Simulation summary

Formula; Symmetry; Theory; Result
BeCuCs2F6; P21/m, monoclinic; r2SCAN meta-GGA; computed smallest direct gap 1.31 eV
ScRbSiO4; P63, hexagonal; r2SCAN meta-GGA; total magnetic moment per atom 0.00 μ_B/atom